DFT results

HSE run on Mg5CdPt4Au2 (space group I4/mmm, #139) finished: V/N = 16.5 Å3/atom
r²SCANh run on stannite Cu2CdSiTe4 (space group I-42m) finished: V/N = 27.9 Å3/atom
PET-OMat-S (machine-learned potential) run on Mg3Zn3S4Se2 (space group P4mm, #99) finished: V/N = 18.3 Å3/atom
rev-vdW-DF2 run on LaGeS (space group P4/nmm, #129) finished: V/N = 24.5 Å3/atom